compound	space group	system	method	result
ordered PbZr0.75Ti0.25O3	I4mm, #107	Ti monovacancy	the study of a defect (r²SCAN, against HSE06's band edges)	defect's formation energy in mid-gap, under the growth that favours it 1.41 eV
Sb3AsTe6	P21/m, #11	Na interstitial defect	the study of a defect (r²SCAN+rVV10, against HSE06's band edges)	defect's formation energy in mid-gap, under the growth that favours it 0.55 eV; interstitial's formation energy in mid-gap, from its element -1.30 eV
cubic BP	-	Ir dopant on a B site	the study of a defect (r²SCAN, against HSE06's band edges)	defect's formation energy in mid-gap, under the growth that favours it 3.79 eV
cubic In2O3	-	Se interstitial defect	the study of a defect (r²SCAN, against HSE06's band edges)	defect's formation energy in mid-gap, under the growth that favours it 2.68 eV; interstitial's formation energy in mid-gap, from its element 2.68 eV
Sc2Mo3O12	Pbcn, #60	Cl interstitial defect	the study of a defect (r²SCAN, against HSE06's band edges)	defect's formation energy in mid-gap, under the growth that favours it 1.93 eV; mid-gap cost of interstitial Cl from its element 0.73 eV
CuZn2AlTe4	I-42m, #121	Bi dopant on a Te site	the study of a defect (r²SCAN, against HSE06's band edges, with one trapped carrier's self-interaction removed)	defect's formation energy in mid-gap, under the growth that favours it 1.28 eV
CaMgTi2O6	R3, #146	F interstitial defect	the study of a defect (r²SCAN, against HSE06's band edges)	defect's formation energy in mid-gap, under the growth that favours it 2.36 eV; interstitial's formation energy in mid-gap, from its element -0.96 eV
GeAsSe	Pnna, #52	Na interstitial defect	the study of a defect (r²SCAN+rVV10, against HSE06's band edges)	defect's formation energy in mid-gap, under the growth that favours it 0.75 eV; interstitial's formation energy in mid-gap, from its element -1.22 eV
HfO2	Pca21, #29	H interstitial defect	the study of a defect (r²SCAN, against HSE06's band edges)	defect's formation energy in mid-gap, under the growth that favours it 1.28 eV
B3 BeTe	-	Sb dopant on a Te site	the study of a defect (r²SCAN, against HSE06's band edges, with one trapped carrier's self-interaction removed)	defect's formation energy in mid-gap, under the growth that favours it 0.43 eV
ordered In0.5Al0.5P	P-4m2, #115	Mg dopant on an Al site	the study of a defect (r²SCAN, against HSE06's band edges)	defect's formation energy in mid-gap, under the growth that favours it 0.24 eV
B2C18O4F12	P21/c, #14	Co interstitial defect	the study of a defect (r²SCAN+rVV10, against HSE06's band edges)	defect's formation energy in mid-gap, under the growth that favours it 3.76 eV; interstitial's formation energy in mid-gap, from its element 1.97 eV
CaZnOS	P63mc	Rb on Ca's site	the study of a defect (r²SCAN, against HSE06's band edges, with one trapped carrier's self-interaction removed)	defect's formation energy in mid-gap, under the growth that favours it 1.44 eV
Mg2Ni3O8	C2/m, #12	Cr dopant on a Ni site	the study of a defect (r²SCAN, against HSE06's band edges)	defect's formation energy in mid-gap, under the growth that favours it 0.91 eV
Bi3O2S3	I4/mmm, #139	Li interstitial defect	the study of a defect (r²SCAN+rVV10, against HSE06's band edges)	defect's formation energy in mid-gap, under the growth that favours it 1.41 eV; interstitial's formation energy in mid-gap, from its element -1.47 eV
beta-Si3N4	P63/m	Al on Si's site	the study of a defect (r²SCAN, against HSE06's band edges)	defect's formation energy in mid-gap, under the growth that favours it -0.02 eV